1. am-Al2O3 with a surface OH concentration of 7.2 per nm², C atom (in C2H4O; bonded to H, O and C, and to O of the surface) of reacted MeCHO (bonded to the surface, from which H2O came loose), coverage 0.90 per nm²: PBEsol ΔSCF on r²SCAN+rVV10 geometries (remark: not checked against measurements; one small patch, and a learned potential made the glass; the surface is metastable, as it has a lower form; other products may be lower) core-level C 1s binding-energy shift (relative to C bonded to H, O and C in gaseous MeCHO) -1.36 eV
2. silanol-terminated SiO2 (α-cristobalite, (101) face) with 4.9 single ≡Si–OH sites per nm², C atom (in a molecule with no bond to the surface; bonded to 2 H and 2 C) of intact adsorbed (2,4-dimethylpentadienyl)(ethylcyclopentadienyl)ruthenium, coverage 0.61 per nm²: r²SCAN ΔSCF on r²SCAN+rVV10 geometries (remark: not checked against measurements) core-level C 1s binding-energy shift (relative to C bonded to 2 H and 2 C in gaseous Ru(EtCp)(dmpd)) 0.04 eV, initial-state part of the C 1s shift (relative to C bonded to 2 H and 2 C in gaseous Ru(EtCp)(dmpd)) 0.55 eV, final-state (screening) part of the C 1s shift (relative to C bonded to 2 H and 2 C in gaseous Ru(EtCp)(dmpd)) -0.51 eV
3. bare Mo(110), C atom (bonded to O, and to 3 Mo of the surface) of intact adsorbed CO, coverage 0.89 per nm²: RPBE ΔSCF on r²SCAN+rVV10 geometries (remark: not checked against measurements) C 1s core-level shift (CLS) from C bound to O in gas-phase CO after conversion to the vacuum scale by adding the adsorbate-free surface's work function -7.08 eV
4. Cl-terminated Si(100)-(2×1) (one Cl per dimer atom), C atom (in C4H10Ga; bonded to 3 H and C; one of 2 alike) of reacted GaEt3 (split into C4H10ClGa (with Cl from the slab, with no bond to the surface) and C2H5 (on Si)), coverage 0.85 per nm²: PBEsol ΔSCF on r²SCAN+rVV10 geometries (remark: not checked against measurements; other products may be lower) C 1s core-level shift with respect to C bound to 3 H and one C in gas-phase triethylgallium -0.84 eV
5. clean Ir(111), C atom (bonded to H and 2 C, and to Ir of the surface; C-C 1.49 to 1.51 Å, C-surface Ir 2.08 Å; one of 2 alike) of intact adsorbed CoCp2, coverage 0.98 per nm²: RPBE ΔSCF on r²SCAN+rVV10 geometries (remark: not checked against measurements; partly dissociated, with a bond stretched by over 18%) C 1s binding energy shift relative to C bonded to 4 H in gas-phase CH4, with the work function of the adsorbate-free surface added -1.75 eV
6. am-InGaZnO4 with a surface OH concentration of 6.9 per nm², C atom (bonded to H and 2 O) of intact adsorbed HCOOH, coverage 0.86 per nm²: HSE06 ΔSCF on r²SCAN+rVV10 geometries (remark: not checked against measurements; one small patch, and a learned potential made the glass; the surface is metastable, as it has a lower form; less sure, as electrons probably drifted into a level that the hole pulls down) C 1s core-level shift relative to C bonded to H and 2 O in gas-phase HCOOH -1.48 eV
7. bare RuAl(110), C atom (bonded to H and 2 C, and to Ru and Al of the surface; one of 2 alike) of intact adsorbed (benzene)(1,3-cyclohexadiene)ruthenium, coverage 1.00 per nm²: RPBE ΔSCF on r²SCAN+rVV10 geometries (remark: not checked against measurements; partly dissociated, with a bond stretched by over 18%; at best metastable, as a reacted form is lower) core-level C 1s binding-energy shift (relative to C bonded to H, 2 C and Ru in gaseous Ru(C6H6)(chd), 1.41, 1.42 and 2.24 Å from its heavy neighbours, after adding the adsorbate-free surface's work function) -1.21 eV
8. am-HfO2 with a surface OH concentration of 6.7 per nm², C atom (bonded to H and 2 C) of intact adsorbed acetylacetone (enol), coverage 0.84 per nm²: HSE06 ΔSCF on r²SCAN+rVV10 geometries (remark: not checked against measurements; one small patch, and a learned potential made the glass) BE(C 1s) − BE(C 1s of C bonded to H and 2 C in Hacac gas) -0.44 eV
9. bare β-Si3N4(0001), C atom (in C4H11NSi; bonded to 3 H and N; C-N 1.50 Å) of reacted SiMe3(NMe2) (split into C4H11NSi (on N and Si), H (on N) and CH3 (on Si)), coverage 0.67 per nm²: PBEsol ΔSCF on r²SCAN+rVV10 geometries (remark: not checked against measurements; the surface is metastable, as it has a lower form; other products may be lower) ΔBE(C 1s) vs. C bonded to 3 H and 1 N in Me3SiNMe2(g) 1.36 eV
10. uncovered (111) face of CoSi2 with a terminal silicon–cobalt–silicon trilayer, C atom (in CO; bonded to O, and to Co of the surface) of reacted Mo(CO)6 (split into C5MoO5 (on Co and Si) and CO (on Co)), coverage 0.91 per nm²: PBEsol ΔSCF on r²SCAN+rVV10 geometries (remark: not checked against measurements; other products may be lower) C 1s core-level shift (work function of the adsorbate-free surface added) with respect to C bound to O and Mo in gaseous molybdenum hexacarbonyl -2.16 eV
11. clean Rh(111), C atom (bonded to 3 H and C; C-C 1.50 Å) of intact adsorbed acetylacetone (enol), coverage 1.01 per nm²: RPBE ΔSCF on r²SCAN+rVV10 geometries (remark: not checked against measurements) core-level C 1s binding-energy shift (relative to C bonded to 3 H and C in gaseous Hacac, 1.49 Å from its heavy neighbour, after adding the adsorbate-free surface's work function) -1.65 eV
12. 4H-SiC (space group P63mc), Ge on Si's site, 4H polytype, charge 0, on the Si site with 4 C at 1.89 to 1.90 Å, atom: C with 3 Si at 1.87 to 1.88 Å and 1 Ge at 1.96 Å, 2.0 Å from the defect: PBEsol ΔSCF on r²SCAN geometries (remark: such values missed their lab check) C 1s XPS chemical shift vs. the equivalent site in the defect-free crystal 0.05 eV, C 1s BE shift referenced to the mean over C sites in the pristine host 0.08 eV
13. hydroxylated m-ZrO2(-111) slab with 4.5 bridge-bonded OH per nm² of surface, C atom (in C2H3O2; bonded to 2 O and C) of reacted acetic acid (split into C2H3O2 (on Zr) and H (on O)), coverage 0.75 per nm²: r²SCAN ΔSCF on r²SCAN+rVV10 geometries (remark: not checked against measurements; other products may be lower; less sure, as electrons probably drifted into a level that the hole pulls down) C 1s XPS chemical shift referenced to the C atom bonded to C and 2 O in the free AcOH molecule -1.80 eV, core-hole screening contribution to the C 1s binding energy shift with respect to C bound to 2 O and another C in gaseous AcOH -1.86 eV
14. O(2×2)/Ru(0001) surface with hcp-site O at 1/4 ML coverage, C atom (bonded to 3 H and Si; C-Si 1.86 Å; one of 2 alike) of intact adsorbed SiMe3(NEt2), coverage 0.99 per nm²: RPBE ΔSCF on r²SCAN+rVV10 geometries (remark: not checked against measurements; the hole is probably overscreened in this small cell) core-level C 1s binding-energy shift (relative to C bonded to 3 H and Si in gaseous SiMe3(NEt2), after adding the adsorbate-free surface's work function) -0.16 eV
15. clean Cu(111), C atom (in C2H5; bonded to 2 H and C, and to 3 Cu of the surface) of reacted ZnEt2 (split into C2H5Zn (on Cu) and C2H5 (on Cu)), coverage 0.67 per nm²: r²SCAN ΔSCF on r²SCAN+rVV10 geometries (remark: not checked against measurements; other products may be lower) core-level C 1s binding-energy shift (relative to C bonded to 2 H, C and Zn in gaseous ZnEt2, after adding the adsorbate-free surface's work function) -0.94 eV, initial-state part of the C 1s shift (relative to C bonded to 2 H, C and Zn in gaseous ZnEt2, after adding the adsorbate-free surface's work function) 2.12 eV, final-state (screening) part of the C 1s shift (relative to C bonded to 2 H, C and Zn in gaseous ZnEt2, after adding the adsorbate-free surface's work function) -3.06 eV